First-principles data

compound & symmetry & functional & highest polar longitudinal optical phonon frequency [cm^-1] \\
\hline
Ni$_2$WC$_8$N$_8$ & I4/mcm, tetragonal & r2SCAN & 2237 \\
MnSnO$_{4}$ & Cmmm & r2SCAN+U and PBEsol+U & 778 \\
Lu$_{5}$Ru$_{2}$O$_{12}$ & C2/m & r2SCAN and PBEsol+U & 798 \\
CuCdF$_{4}$ & I4/mcm & r2SCAN and HSE06 & 557 \\